Calculated properties

| formula | symmetry | case | method | remark | result |
|---|---|---|---|---|---|
| rutile GeO2 | P42/mnm | vanadium (V, which isn't a vacancy) on Ge's site, charge +1, atom: Ge with 6 O at 1.86 to 1.92 Å, 2.9 Å from the defect | HSE06 ΔSCF on r²SCAN geometries | such values missed their lab check | Ge 2p core-electron binding energy shift (ΔCEBE) relative to the pristine lattice 0.43 eV |
| Si0.5Ge0.5 biaxially strained to match the underlying Si(001) substrate | - | Ge atom (bonded to 2 Si at 2.40 Å and 1 Ge at 2.58 Å; 2.1 Å from the defect's centre; 2.1 Å into the Si0.5Ge0.5 from the interface) at a Ge vacancy (charge 0; 0.7 Å into the Si0.5Ge0.5 from the interface) in a stack | PBEsol ΔSCF on HSE06 geometries | atoms' shifts narrowly missed their lab check; one small model of the interface; includes a wider rearrangement of the stack; atoms move off their sites | Ge 2p core-level shift (CLS) referenced to the same atom in the defect-free cell -0.19 eV; initial-state Ge 2p binding energy shift relative to the same atom in the defect-free structure 0.08 eV; Ge 2p chemical shift due to final-state effects, relative to the same atom in the defect-free system -0.27 eV |